Calculated properties

According to r2SCAN+rVV10, initially clean m-HfO2(-111) with an adsorbed HBr density of 6.9 × 10¹⁴ cm⁻² (A = 1.31 nm² per surface cell) (remark: a rebuilt layer, which a real surface needn't reach) has a mean Bader charge before the modification (surface Hf bonded to 1 Br of the added atoms) of 2.69 e, a mean Bader charge after the modification (surface Hf bonded to 1 Br of the added atoms) of 2.67 e, a mean length of the intact back bonds to O before the modification (surface Hf bonded to 1 Br of the added atoms) of 2.163 Å and a mean length of the intact back bonds to O after the modification (surface Hf bonded to 1 Br of the added atoms) of 2.130 Å.
At the rev-vdW-DF2 on r2SCAN+rVV10 geometries level, the reaction Si-O + HF → Si-F + H-O of one molecule with one Si-O bond in amorphous-phase Si2N2O (a single typical 1.64 Å bond between the attacked Si (bound to 1 O, 3 N) and the leaving O (bound to 2 Si, bond angle 122°)) (remark: barely checked against measurements; a learned potential made the glass; other bonds change too; probably about 0.2 eV too low, to judge by coupled cluster on molecules; the highest of 2 saddles; the attacked bond doesn't fully break; a higher saddle may lie on the way) shows a transition-state energy (relative to the free gas and the empty glass) of 1.46 eV and an activation barrier (from the molecule's lowest state beside the bond) of 1.36 eV.
According to r2SCAN on r2SCAN+rVV10 geometries, a C atom (bonded to 2 H, O and C) of intact adsorbed BuOH on Mo(110)-(2×1) with 0.5 ML of O in threefold hollow sites (at a coverage of 0.89/nm²) has a Bader charge of C (ground state) of 0.35 e, a Bader charge of C (with the core hole, counting its charge) of -0.67 e and an adsorbate's gain of Bader electrons with the core hole (which overstates the charge transfer) of 0.39.
According to r2SCAN, an O atom (bonded to 2 In, 1 Ga and 1 Zn; 3.13 Å from the defect) at interstitial H (charge -1; as a hydroxyl; nearest metals Ga at 2.3 Å, Ga at 2.4 Å, Zn at 2.4 Å, In at 2.6 Å and Zn at 2.7 Å) in InGaZnO4 with an amorphous structure (remark: not checked against measurements; a learned potential made the glass; it may ionize in a larger cell; metals trap two of the electrons, and in HSE06 such forms are almost never as stable as charge +1; includes a lasting rearrangement of the glass; without the cell's charged background, about 0.2 eV higher per unit of positive charge; with the core hole its sign may differ) has an initial-state O 1s binding-energy shift (relative to its element's mean in the defect-free film) of -0.46 eV and an initial-state O 1s binding-energy shift (relative to the same atom without the defect) of -0.17 eV.
At the ωB97M-V/C-PCM//B3LYP-D4 level, the aqueous cleavage of the Si-Cl bond of Si(SiH3)3-Cl (a cluster model of silicon after a halogen's etch) by HF (3 further explicit waters, etchant at 1 mol/L, associative path) (remark: this method missed its lab check) shows a Gibbs energy of the reactant complex relative to the separated reactants (25 °C) of 28.9 kJ/mol, a Gibbs energy of the first transition state relative to the separated reactants (Si-F forms, 25 °C) of 38.6 kJ/mol, a Gibbs energy of the intermediate relative to the separated reactants (adduct, 25 °C) of 26.8 kJ/mol and a Gibbs energy of the product complex relative to the separated reactants (25 °C) of 5.6 kJ/mol.
At the PBE0-D3(BJ)/SMD//B3LYP-D4 level, the aqueous cleavage of the Si-O bond of Si(OH)3-OCH3 (a cluster model of deposited SiO2) by F⁻ (3 additional explicit water molecules, 1 M etchant, associative mechanism) (remark: this method missed its lab check) shows a Gibbs energy of the reactant complex relative to the separated reactants (25 °C) of 5.3 kJ/mol, a Gibbs energy of the first transition state relative to the separated reactants (Si-F forms, 25 °C) of 45.3 kJ/mol, a Gibbs energy of the intermediate relative to the separated reactants (adduct, 25 °C) of 30.7 kJ/mol, a Gibbs energy of the second transition state relative to the separated reactants (Si-O breaks and 2 H transfers, 25 °C) of 68.5 kJ/mol and a Gibbs energy of the product complex relative to the separated reactants (25 °C) of 17.5 kJ/mol.
At the r2SCAN level, polar o-ZrO2 co-doped on the cation sublattice with La (3.12%) and Nb (3.12%) (unstressed, disorder represented by a single Zr30LaNbO64 quasirandom cell) (remark: not checked against measurements) shows a mean optical permittivity of 5.07.
According to r2SCAN+rVV10 with HSE06 band edges, tin on the tellurium site (Sn_Te) in sphalerite zinc telluride (growth conditions chosen to minimise the dopant's formation energy, chemical potentials of 0 eV (Sn) and -1.07 eV (Te) referenced to the elements) (remark: not checked against measurements) has a formation energy with Fermi level at valence band top (charge +2) of 1.58 eV, a formation energy with Fermi level at valence band top (charge +1) of 1.57 eV, a formation energy with Fermi level at valence band top (charge 0) of 1.95 eV, a formation energy with Fermi level at valence band top (charge -1) of 2.91 eV, a formation energy with Fermi level at valence band top (charge -2) of 4.42 eV and a formation energy with Fermi level in mid gap of 1.75 eV.